First-principles data

r2SCAN run on Mn2Ir3Al3(100) (P4/mmm) finished: E_surf = 1.99 J m-2
r2SCAN run on ordered Cs2Te0.5S0.5(112) (P4/mmm) finished: E_surf = 0.19 J m-2